DFT results

| compound | case | theory | remark | C_Q(⁶⁷Zn) [MHz] |
|---|---|---|---|---|
| amorphous-phase InGaZnO4 | Zn atom (bonded to 4 O; 2.41 Å from the defect) at an O vacancy holding one H (charge +1; as H on metal; the missing O was bonded to 1 In, 1 Ga and 1 Zn; nearest metals In at 1.9 Å, Ga at 2.3 Å, Zn at 2.4 Å, In at 2.8 Å and In at 3.4 Å) | LAK on r²SCAN geometries | such values missed their lab check; a learned potential made the glass | 34.8 |